{"compound": "C12H14Cl2N2Sn", "space_group": "#14", "method": "r2SCAN+rVV10", "valence-band separation Ev1 − Ev2 [eV]": 0.00}
{"compound": "PtCu2F6", "space_group": "#15", "method": "DFT-HSE06", "computed band gap [eV]": 0.14}
{"compound": "Hg3FrF9", "space_group": "#191", "method": "DFT-r2SCAN", "σ_abs/V for a small spherical nanoparticle in water at λ = 400–700 nm [μm²/μm³]": 7.2, "σ_abs/V for a small spherical nanoparticle in water at λ = 700–1350 nm [μm²/μm³]": 45}
{"compound": "ScAgO2", "space_group": "#194", "method": "DFT-r2SCAN", "shortest Ag–O bond length [Å]": 2.08, "shortest Sc–O bond length [Å]": 2.11}